Calculated properties

GGA-PBEsol gives the (100) surface of InAlS2 in C2 (5.0 Å film) a surface formation energy of 0.16 J/m^2.